Simulation summary

B3LYP-D4/C-PCM run on the third transition state in the aqueous cleavage of the Si-O bond of Si(OH)2F-OSiH3 (a cluster model of SiO2) by water (helped by NH4⁺), 3 further explicit waters, etchant at 1 mol/L, associative path; at this point: H transfer finished: Si-O distance (bond to the leaving group) = 1.851 Å, magnitude of the imaginary frequency = 179 cm-1
ωB97M(2)//PBE0-D3(BJ) run on the gas-phase reaction [V(OMe)4]2 → 2 V(OMe)4 (remark: not checked against measurements; a ground state's spin is unsure) finished: dissociation enthalpy at 298 K = 121.6 kJ/mol
transition-state theory on RPBE with r2SCAN+rVV10's prefactor run on single Ru adatom on Ru(0001) with a 3:1 Ru:Zr mixed surface layer (remark: not checked against measurements; the added element's arrangement is assumed) finished: rate per path of hopping in the easiest direction (25 °C) = 1.2e-07 s⁻¹, rate per path of hopping in the easiest direction (100 °C) = 0.00096 s⁻¹, rate per path of hopping in the easiest direction (250 °C) = 28 s⁻¹, rate per path of hopping in the easiest direction (400 °C) = 8600 s⁻¹
transition-state theory on r2SCAN+rVV10 run on Cu (111), bare, reaction Ru(EtCp)2 → Ru(EtCp)* + EtCp* (Ru(EtCp)2 = bis(ethylcyclopentadienyl)ruthenium) at a full inhibitor layer of 1-octanethiol (bound by OctSH → C8H17S* + ½ H2; 6.1 per nm²), less one molecule per cell,, A = 1.48 nm², P = 10 Pa (remark: not checked against measurements; from a constrained structure, not a true saddle; the final products' energy is unknown; the inhibitors move aside, over an unknown barrier; with estimated vibrations) finished: log10 of the net rate per site in s⁻¹, ignoring competing reactions (150 °C) = -66.8, log10 of the net rate per site in s⁻¹, ignoring competing reactions (250 °C) = -54.1, log10 of the net rate per site in s⁻¹, ignoring competing reactions (350 °C) = -45.5
r2SCAN+rVV10 run on atomic O adsorbed on fluorinated β-Ga2O3(010), with 2.9 terminal F and 8.7 bridging F per nm², θ = 0.73 nm⁻² (remark: the surface is metastable, as it has a lower form; a bond of the surface opens) finished: shortest bond from adsorbate O to surface Ga = 1.83 Å, shortest bond from adsorbate O to surface O = 1.47 Å
r2SCAN-D4/SMD//B3LYP-D4 with no outer waters run on aqueous conversion of [Ga(C6H6O7)(H2O)4]⁺ (octahedral, singlet, ligand bound by 1 alcohol O and 1 carboxyl O, protonated at carboxyl O ×2) to [Ga(C6H6O7)(H2O)3]⁺ (octahedral, singlet, ligand bound by 1 alcohol OH and 2 carboxyl O, protonated at carboxyl O and coordinated alcohol O), balanced by liquid water; ligand, in any protonation state: citrate (remark: not checked against measurements) finished: standard Gibbs energy change at 25 °C = 2.2 kJ/mol
rev-vdW-DF2 run on HCN adsorbed on RhSi(011) (MnP type, b < a < c setting) with Si termination finished: shortest bond from adsorbate C to surface Rh = 2.07 Å, shortest bond from adsorbate C to surface Si = 2.34 Å, shortest bond from adsorbate N to surface Si = 1.80 Å, C-H bond length within the adsorbate = 1.10 Å, C-N bond length within the adsorbate = 1.26 Å
ωB97M-V without VV10//ωB97X-D3(BJ) run on gaseous Cl2O, name: dichlorine monoxide finished: dipole moment = 0.58 D
rev-vdW-DF2//r2SCAN+rVV10 run on amorphous Si3N4 film surface with NH2 and NH site densities of 4.3 and 4.3 nm⁻², respectively, methoxo(methyl)bis(methylcyclopentadienyl)hafnium adsorbed on a full inhibitor layer of acetylacetone (enol) (bound by Hacac + NH2* → C5H7O2* + NH3; 3.4 per nm²), less one molecule per cell,, 1.16 nm² supercell (remark: not checked against measurements; one patch of a glass that a learned potential made; the slab has a lower form) finished: molecular adsorption energy (negative if bound) = -0.80 eV
r2SCAN + transition-state theory with a kT/h prefactor run on unsaturated Ga bond with As_2O back-bonds near the interface of Al2O3 on cation-terminated In0.5Ga0.5As(001), 0.5 Å into the In0.5Ga0.5As from interface 2, the lower cation-terminated (001) face of In0.5Ga0.5As against Al2O3, total charge 0, reaction: Ga• + HCl → Ga-Cl + H (remark: one path at one site in one model; the dangling bond's spin starts on another atom; the released atom ends up bonded, not free; the products have a lower arrangement; not checked against measurements) finished: log10 of the zero-point-corrected reverse rate per second (at 125 °C) = -0.2, log10 of the zero-point-corrected reverse rate per second (at 400 °C) = 5.4
PBEsol ΔSCF on r2SCAN+rVV10 geometries run on non-crystalline HfO2 carrying 6.7 OH per nm² of surface, Cl atom (no bond to the surface; accepting 4 H bonds from O) of reacted Si2Cl6 (split into Cl5Si2 (on O) and Cl (with no bond to the surface)), θ = 0.84 nm⁻² (remark: not checked against measurements; one small patch, and a learned potential made the glass; other products may be lower) finished: core-level Cl 2p3/2 binding-energy shift (relative to Cl bonded to Si in gaseous Si2Cl6) = -4.33 eV
LAK ΔSCF on r2SCAN geometries run on In-Ga-Zn oxide (amorphous, 2:3:1 metal atomic ratio), O atom (neighbours Ga at 1.83 Å (which has 4 O), Ga at 1.85 Å (4 O), In at 2.19 Å (6 O)), quenched sample no. 1, free of defects (remark: not checked against measurements; a learned potential made the glass) finished: core-level O 1s binding-energy shift (relative to its element's mean in the defect-free film) = 0.44 eV
harmonic transition-state theory on optB88-vdW//rev-vdW-DF2 run on H2(ads) → 2 H(ads) on Mo(110) with 8.0 preadsorbed O atoms per nm², surface cell area 1.12 nm² (remark: the same calculation in rev-vdW-DF2 missed its lab check on clean surfaces' barriers; getting through the layer probably has a higher barrier) finished: log10 of the forward rate constant in s⁻¹ (200 °C) = 10.5, log10 of the forward rate constant in s⁻¹ (300 °C) = 10.5, log10 of the forward rate constant in s⁻¹ (400 °C) = 10.5, log10 of the backward rate constant in s⁻¹ (300 °C, per site at unit coverages) = 6.7, log10 of the reaction probability per collision from the gas (300 °C, if the layer doesn't block it) = -1.5
HSE06 on r2SCAN geometries run on amorphous In-Ga-O with In:Ga = 1:1, In atom (neighbours O at 2.05, 2.10, 2.17, 2.17 and 2.26 Å; nearest metal Ga at 3.27 Å; 2.71 Å from the defect) at interstitial H (charge +1; as a hydroxyl; nearest metals In at 2.7 Å, In at 2.7 Å, In at 2.9 Å, Ga at 2.9 Å and In at 3.0 Å) (remark: such values missed their lab check, which had only other elements; a learned potential made the glass) finished: quadrupole coupling C_Q of ¹¹⁵In = 218 MHz, field-gradient asymmetry η = 0.88
r2SCAN+rVV10 run on a-SiBCN containing 8 at.% H (Si28B24N54C8H10 cell), reaction Si-C + HF → Si-F + H-C of one molecule with one Si-C bond, one representative 1.96 Å Si–C bond, first shell of attacked Si: 3 N + 1 C, of leaving C: 1 B + 3 Si at 80°, 108° and 134° from the bond, values for the reacted structure (remark: the glass is a bond-switching model; other bonds change too; the molecule splits at another bond first) finished: distance from the attacked Si to the leaving C = 3.42 Å, distance from the attacked Si to the molecule's F = 1.64 Å, distance from the molecule's F to the transferred H = 3.42 Å, distance from the leaving C to the transferred H = 1.10 Å
r2SCAN+rVV10 run on one Au atom on a substrate-free 1H-MoS2 single layer with an isolated S vacancy in the upper atomic plane of S (remark: not checked against measurements) finished: barrier to pass through the sheet from where it lands (from above) = 5.99 eV, barrier to pass through the sheet from where it lands (from below) = 3.88 eV